An O atom (neighbours Ga at 1.84 Å (which has 4 O), In at 2.11 Å (5 O), In at 2.12 Å (4 O); 2.98 Å from the defect) at an O vacancy (charge +2; the missing O was bonded to 2 In and 2 Zn; nearest metals Zn at 2.3 Å, In at 2.5 Å, Zn at 3.1 Å, Ga at 3.3 Å and In at 3.3 Å) in low-density amorphous InGaZnO4 (5.24 g/cm³) was studied in HSE06 on r²SCAN geometries (remark: such values missed their lab check; a learned potential made the glass), where its NQCC C_Q for ¹⁷O equals 6.04 MHz and its quadrupole asymmetry parameter η equals 0.30.
Within r²SCAN+rVV10, the reaction EtSH → C2H5S* + H* (by C-H scission; EtSH = ethanethiol) on Mo(110) (clean surface) (A = 1.12 nm² per cell) is found to have a C–H separation at the saddle point for the bond that breaks of 1.43 Å and a lower limit of the transition-state imaginary frequency of 1039 1/cm.
an O vacancy with added F near the interface of Al2O3 on As-terminated In0.5Ga0.5As(001) (1.0 Å into the amorphous Al2O3 from interface 1, the upper As-terminated (001) face of In0.5Ga0.5As against Al2O3) was studied in DFT-r2SCAN (remark: one site in one model; includes a wider rearrangement of the stack; not checked against measurements), where its passivation reaction energy relative to F2 molecules, with the Fermi level at In0.5Ga0.5As midgap (negative if exothermic) equals -4.18 eV and its passivation reaction energy (negative if exothermic) from HF, releasing 1/2 H2 (Fermi level at mid-gap of In0.5Ga0.5As) equals -1.36 eV.
Within ωB97M-V//r²SCAN+rVV10, methoxo(methyl)bis(methylcyclopentadienyl)hafnium adsorbed on amorphous SiO2 with 4.1 OH per nm² (1.45 nm² cell) (remark: not checked against measurements; one patch of a glass that a learned potential made; the reference surface relaxed to a lower form; the slab has a lower form) is found to have a molecular adsorption energy (negative if bound) of -1.61 eV.